| Formula | Space group | Case | Method | Result |
|---|---|---|---|---|
| As$_{3}$In$_{6}$P$_{2}$Sb | P1, #1 | neutral As-on-In antisite (As$_\text{In}$) (site 6 of 6), pure-element reservoirs, 24-atom supercell | r2SCAN+D3(BJ) | defect formation energy 2.01 eV |
| Ge$_{3}$O$_{8}$Zr | P2, #3 | - | HISS | Debye temperature Θ$_{D}$ from the average sound velocity 614.3 K |